Calculated properties

1. orthorhombic ordered MoI0.5Br0.5Cl2 (space group Amm2, no. 38): r²SCAN+U+rVV10 volume 28.8 Å³ per atom
2. trigonal Hf2Ni2Sn (space group P3m1, no. 156): r2SCAN volume 17.7 Å³ per atom